{"compound": "2H-AlN", "system": "boron-germanium pair (B(Al)–Ge(Al)), charge 0, spin 1/2, about C1 symmetry, nucleus: Al with 4 N at 1.88 to 1.90 Å, 6.12 Å from the atom with the most spin", "method": "r2SCAN on HSE06 geometries", "remark": "this charge is never the stable one; rough, as it's sensitive to the k-mesh; the isotropic part lacks core polarization", "a_iso(²⁷Al) [MHz]": 40.7, "axial part b of the aluminum-27 hyperfine interaction (A∥ = A_iso + 2b) [MHz]": 1.18}